crystal & symmetry & case & functional & remark & result \\
\hline
isolated Sb adatom at a close-packed step edge of Cu(100) & - & - & transition-state theory on RPBE with r2SCAN+rVV10's prefactor & the same calculation in r2SCAN+rVV10 missed its lab check on barriers & per-path rate constant for hopping along the foot of the step at 25 °C 6.6e+07 s⁻¹; per-path rate constant for hopping along the foot of the step at 100 °C 5.4e+08 s⁻¹; per-path rate constant for hopping along the foot of the step at 250 °C 5.8e+09 s⁻¹; per-path rate constant for hopping along the foot of the step at 400 °C 2.2e+10 s⁻¹ \\
gas-phase dissociative electron attachment e⁻ + VEt3(OH) → VEt2(OH)⁻ (rearranged) + C2H5 & - & - & B2GP-PLYP-D3(BJ)//ωB97X-D3(BJ) & not checked against measurements & 0 K thermochemical threshold energy 1.34 eV \\
F_O defect in a-Ga-Zn-O (Ga/Zn = 2/1) & - & site-averaged & HSE06 & a learned potential made the glass; not checked against measurements & V_O filling energy per ½F$_{2}$ (charge 0 vacant, +1 occupied, ε$_{F}$ at the CBM, negative if energy is released) -3.90 eV; V_O filling energy per ½F$_{2}$ (charge +2 vacant, +1 occupied, ε$_{F}$ at the CBM, negative if energy is released) -4.85 eV \\
SiHCl$_{2}$ adsorbed on a silicon-terminated Mo$_{3}$Si(110) slab precovered with 8.9 chlorine atoms per nm² & - & surface cell area 1.35 nm² & rev-vdW-DF2 & this method missed its lab check on clean surfaces; the layer rearranges into a higher form than its reference, and a lower one may exist & formation energy referenced to gas-phase HCl, SiH$_{4}$ and H$_{2}$ -0.85 eV; change in adsorption energy relative to the clean surface (positive = weaker binding) 2.00 eV \\
*Ir(CH$_{2}$CHCH$_{2}$)$_{3}$ → *Ir(CH$_{2}$CHCH$_{2}$)$_{2}$(CH$_{2}$CCH$_{2}$) + *H on CH$_{2}$CHCH$_{2}$*-precovered Ir(111), 3.1 CH$_{2}$CHCH$_{2}$* nm⁻² & - & surface cell area 1.61 nm² & optB88-vdW//rev-vdW-DF2 & the same calculation in rev-vdW-DF2 missed its lab check on clean surfaces' barriers; it binds differently on the clean surface & transition-state energy relative to that on the clean surface, both referenced to the gas phase 0.87 eV \\
GaP & No. 216 & H interstitial at the Ga-core 30° Shockley partial dislocation, Burgers vector 1/6⟨112⟩, line along ⟨110⟩, glide plane (111), core structure: glide set, with its core atoms paired along the line, one defect per 15.4 Å of line & r²SCAN & this method missed its lab check in Si; includes the potential of a charged line, which depends on the cell & segregation energy to the dislocation with E$_{F}$ at VBM + 0.42 eV, sign chosen so that positive means attraction 1.65 eV; segregation energy to the dislocation with E$_{F}$ at VBM + 1.47 eV, sign chosen so that positive means attraction 0.77 eV \\
a-InGaO (In:Ga = 3:1) & - & O atom (bonded to 4 In; 3.46 Å from the defect) at interstitial H (charge +1; as a hydroxyl; nearest metals Ga at 2.2 Å, In at 2.6 Å, In at 3.0 Å, Ga at 3.1 Å and In at 3.2 Å) & LAK on r2SCAN geometries & such values missed their lab check; a learned potential made the glass & C_Q(¹⁷O) -1.68 MHz \\
GaInZnO$_{4}$ & No. 160 & lanthanum at the indium position, ordered host, 1×10²⁰ defects per cm³ in charge state 0 & HSE06 (partly with r2SCAN force constants) + T-matrix and Boltzmann transport & the same calculation in r2SCAN missed its lab check; the real, disordered material conducts heat much less well & average phonon-defect scattering rate at 1.5 THz 1.7 ns⁻¹; average phonon-defect scattering rate at 2 THz 37 ns⁻¹ \\
pristine anatase TiO$_{2}$(001) & - & etch step *TiCl + HCl(g) → *TiCl-Cl + H (on 1 O) (HCl splitting its H-Cl bond; once the site has reacted with 1 HCl), 1.28 nm² surface cell & HSE06-D3(BJ)//r2SCAN+rVV10 & not checked against measurements; a barrierless path may exist; a higher saddle may lie on the way; other bonds change too; the product isn't quite the equation's; the saddle covers only a later part of the step; the saddle covers only part of the step; the surface is metastable, as it has a lower form & reverse reaction barrier 0.78 eV \\
hydroxylated (0001) surface of hexagonal La$_{2}$O$_{3}$ with 10.0 OH groups per nm² & - & adsorbed product of the step O-H* + Zr(NMe2)4 → O-Zr(NMe2)3* + HNMe2, adsorbed at a surface density of 0.83 × 10¹⁴ per cm² & r2SCAN on r2SCAN+rVV10 geometries & one of several forms of this termination; the surface is metastable, as it has a lower form; the product may have lower forms & adsorbate-induced VL shift vs. the surface before adsorption 0.80 eV \\
a-InZnO (In:Zn = 1:5) & - & O atom (bonded to 2 In and 2 Zn; 3.25 Å from the defect) at an O vacancy (charge 0; the missing O was bonded to 1 In and 3 Zn; nearest metals Zn at 1.7 Å, Zn at 1.7 Å, Zn at 1.7 Å, In at 2.5 Å and In at 3.4 Å) & r²SCAN & not checked against measurements; a learned potential made the glass; with the core hole its sign may differ & initial-state chemical shift of the O 1s binding energy from its mean in the defect-free film 0.22 eV; initial-state chemical shift of the O 1s XPS binding energy from the same atom's defect-free value -0.03 eV \\
zinc-blende CdTe & F-43m & As on Te's site, in its lowest form at each charge & DD-r2SCAN & not checked against measurements & isotropic elastic dipole in charge state -1 with the Fermi level at the VBM (positive for lattice expansion) -4.2 eV \\